Calculated properties

Compound, Symmetry, System, Functional, Result, measured
barium aluminate, I-4, -, r2SCAN, crystal density 3.80 g/cm3; formation energy with respect to competing phases 55 meV/atom; cohesive energy Ec 6.21 eV per atom, BaAl2O4 (P63): density 3.99 g/cm³
CoBrCl, Pmn21, -, r2SCAN, crystal density 4.43 g/cm3; formation energy with respect to competing phases 66 meV/atom; cohesive energy Ec 3.22 eV per atom, -
Sc2NiC2, P4/mbm, -, r2SCAN, crystal density 5.08 g/cm3; formation energy with respect to competing phases 142 meV/atom; cohesive energy Ec 6.00 eV per atom; total density of states (TDOS) at EF 0.45 per eV per atom, -
Ca2LaFe3O8, R-3m, -, r2SCAN+U, crystal density 4.48 g/cm3; formation energy with respect to competing phases 204 meV/atom, -
Ruddlesden–Popper KLaTiO4, -, -, PBE, crystal density 4.73 g/cm3; formation energy with respect to competing phases 4 meV/atom; cohesive energy Ec 6.25 eV per atom, -
Na2NbAsO6, Imma, -, r2SCAN, crystal density 4.12 g/cm3; formation energy with respect to competing phases 124 meV/atom; cohesive energy Ec 4.94 eV per atom, -
IrReO6, R-3, -, r2SCAN, crystal density 8.19 g/cm3; formation energy with respect to competing phases 96 meV/atom; cohesive energy Ec 5.15 eV per atom; total density of states (TDOS) at EF 0.19 per eV per atom, -
CaMgSi, P-62m, no spin, r2SCAN, crystal density 2.26 g/cm3; cohesive energy Ec 3.31 eV per atom, -